formula & space group & case & method & result \\
\hline
InOBr & Pmmn & ε_[010] = +1.5%, uniaxial & vdW-DF-cx & energy relative to the unstrained structure 1.217 meV atom⁻¹; axial stress under uniaxial loading (tensile positive) 1.163 GPa \\
TiSi$_2$O$_6$ & C2 & ε_[010] = +0.8%, uniaxial & rigid-ion Morse (force field) & energy relative to the unstrained structure 0.165 meV atom⁻¹; axial stress under uniaxial loading (tensile positive) 0.464 GPa \\
ordered Ge$_{0.7}$Si$_{0.3}$ & R3m & (11$\bar{2}$0) biaxial strain, ε = +1% & SevenNet-l3i5 (machine-learned potential) & energy relative to the unstrained structure 1.767 meV atom⁻¹; mean in-plane stress σ$_∥$ (positive = tensile) 1.237 GPa \\
Ga$_6$As$_3$PSb$_2$ & P1 & (001) biaxial strain, ε = -1.5% & PET-OMat-S (machine-learned potential) & energy relative to the unstrained structure 4.894 meV atom⁻¹; mean in-plane stress σ$_∥$ (positive = tensile) -2.104 GPa \\
ordered PtGe$_{0.25}$Si$_{0.75}$ & Pm & ε_[010] = -1.5%, uniaxial & MACE-MPA-0 (machine-learned potential) & energy relative to the unstrained structure 1.426 meV atom⁻¹; axial stress under uniaxial loading (tensile positive) -1.955 GPa \\
Sc$_3$InGa$_2$N$_6$ & Cm & (001) biaxial strain, ε = +1.5% & DFT (PBEsol) & energy relative to the unstrained structure 3.991 meV atom⁻¹; mean in-plane stress σ$_∥$ (positive = tensile) 3.757 GPa \\
Ba4ScSbTa2O12 & No. 123 & +1% strain applied along the [110] axis & SevenNet-0 (machine-learned potential) & energy relative to the unstrained structure 0.957 meV atom⁻¹; axial stress under uniaxial loading (tensile positive) 2.019 GPa \\
CuZr & Pm$\bar{3}$m & (111)-plane biaxial strain: +2%, cell clamped out of plane & PET-OMat-S (machine-learned potential) & energy relative to the unstrained structure 10.55 meV atom⁻¹; mean in-plane stress σ$_∥$ (positive = tensile) 4.668 GPa \\